Compound, System, Functional, Remark, Shortest bond from adsorbate W to surface Co [Å]
"WCl₅ on unpassivated CoSi₂(111), Si-Co-Si trilayer-terminated", "not dissociated, surface concentration 0.91E14 cm-2", vdW-DF2, "at best metastable, as a reacted form is lower in r2SCAN+rVV10", 2.49
adsorbed WF₆ on bare Co(0001), "not dissociated, surface concentration 1.19E14 cm-2", rev-vdW-DF2, "partly dissociated, with a bond stretched by over 18%", 2.28